Computed values

1. monoclinic AlNbO4 (001) covered by tetragonal CdZnTe2 (100) [zincblende (110)]: r²SCAN+rVV10 work of separation 0.23 J/m², shortest distance across 2.37 Å, interface dipole 0.46 eV
2. tetragonal MgAs4 (103) covered by rhombohedral LiTaO3 (11-20): r²SCAN+rVV10 work of separation 0.81 J/m², shortest distance across 1.84 Å, interface dipole -1.05 eV
3. cubic SrTiO3 (100) covered by hexagonal Mg (0001): r²SCAN+rVV10 (remark: this method failed a lab check: work of separation) work of separation 1.18 J/m²
4. orthorhombic HfGeTe4 (010) covered by cubic NaCl (110): r²SCAN+rVV10 work of separation 0.23 J/m², shortest distance across 3.25 Å, interface dipole 0.09 eV
5. cubic CoCr2O4 (111) covered by 6H SiC (0001)B: r²SCAN+rVV10 work of separation 3.35 J/m², shortest distance across 1.82 Å, interface dipole 0.75 eV
6. trigonal Ti2O (01-11) covered by cubic CoGa (110): r²SCAN+rVV10 work of separation 3.26 J/m², shortest distance across 2.30 Å, contact potential 1.41 eV
7. hexagonal InN (10-10) covered by orthorhombic InGaN2 (100) [wurtzite (11-20)]: r²SCAN+rVV10 work of separation 1.68 J/m², shortest distance across 2.16 Å, interface dipole -0.30 eV
8. cubic BAs (110) covered by orthorhombic ScAlN2 (110) [wurtzite (10-10)]: r²SCAN+rVV10 work of separation 2.54 J/m², shortest distance across 1.54 Å, interface dipole -2.89 eV
9. rhombohedral LiNbO3 (11-20) covered by L12 Ni3Si (100): r²SCAN+rVV10 (remark: this method failed a lab check: work of separation) work of separation 1.95 J/m²
10. chalcopyrite CaGeN2 (100) covered by tetragonal PrOI (001): r²SCAN+rVV10 work of separation 0.25 J/m², shortest distance across 3.15 Å, interface dipole -0.38 eV
11. tetragonal Ti5Si4 (001) covered by cubic VN (100): r²SCAN+rVV10 work of separation 3.01 J/m², shortest distance across 1.85 Å, contact potential -0.08 eV
12. chalcopyrite AgAlTe2 (110) covered by tetragonal AgInSe2 (110): r²SCAN+rVV10 work of separation 0.94 J/m², shortest distance across 2.40 Å, interface dipole 0.11 eV